Calculations on hexagonal U₂ScB₆C₃ (P6/mmm) with r2SCAN meta-GGA yield a uranium 6d density of states at the Fermi energy per eV per uranium atom of 0.12, a uranium 5f density of states at the Fermi energy per eV per uranium atom of 1.63, a scandium 3d density of states at the Fermi energy per eV per scandium atom of 0.49, a boron 2p density of states at the Fermi energy per eV per boron atom of 0.090 and a carbon 2p density of states at the Fermi energy per eV per carbon atom of 0.12.